Computed values

1. amorphous InGaZnO4 cooled from the melt at 270 K/ps, In atom (bonded to 5 O; 3.95 Å from the defect) at an O vacancy holding one H (charge -1; as H on metal; the missing O was bonded to 2 In and 1 Ga; nearest metals In at 1.8 Å, Ga at 2.1 Å, In at 2.4 Å, In at 3.5 Å and Ga at 3.5 Å): DFT-r2SCAN (remark: such values missed their lab check, which had only other elements; a learned potential made the glass; it may ionize in a larger cell; metals trap two of the electrons, and in HSE06 such forms are almost never as stable as charge +1) quadrupole coupling C_Q of ¹¹⁵In 346 MHz, field-gradient asymmetry η 0.18